{"formula": "InGa5Al2As8", "sg": "R3m", "case": "Si substituting for Al (site 1 of 2), 1 in 6", "xc": "HSE06 hybrid DFT", "theoretical maximum bandgap in the neighbourhood of the Fermi energy [eV]": 0.927, "theoretical HOMO-LUMO gap [eV]": 0.000}